r2SCAN gives MgRh in C2/m, monoclinic a closest Rh–Rh contact distance of 2.65 angstrom and a shortest Mg–Rh distance of 2.67 angstrom.

r2SCAN gives Sr$_3$Zn$_2$Ga in P4/mmm, tetragonal a shortest Sr–Ga distance of 3.35 angstrom and a shortest Sr–Zn distance of 3.36 angstrom.

r2SCAN predicts that RbTl$_3$(SeO$_4$)$_2$ in P$\bar{3}$m1, trigonal has a shortest Se–O distance of 1.64 angstrom, a shortest Tl–O distance of 2.45 angstrom and a shortest Rb–O distance of 2.80 angstrom.

r2SCAN gives RbCu$_2$TaS$_4$ in Ama2, orthorhombic a shortest Ta–S distance of 2.28 angstrom, a shortest Cu–S distance of 2.32 angstrom and a shortest Rb–S distance of 3.51 angstrom.

r2SCAN gives HfPd5Si in P4/mmm a shortest Pd–Si distance of 2.46 angstrom and a shortest Hf–Pd distance of 2.81 angstrom.

r2SCAN+U+rVV10 gives CoU$_2$F$_{10}$·8H$_2$O in P2$_1$/c, monoclinic a shortest O–H distance of 0.97 angstrom, a shortest H–F distance of 1.66 angstrom, a shortest Co–O distance of 2.08 angstrom and a shortest U–F distance of 2.20 angstrom.

r2SCAN gives Y$_2$MgNi$_9$ in R3m, rhombohedral a closest Ni–Ni contact distance of 2.39 angstrom, a shortest Mg–Ni distance of 2.78 angstrom and a shortest Y–Ni distance of 2.82 angstrom.

r2SCAN+U gives PbMnCr2O8 in C2/m a shortest Cr–O distance of 1.62 angstrom, a shortest Mn–O distance of 2.07 angstrom and a shortest Pb–O distance of 2.54 angstrom.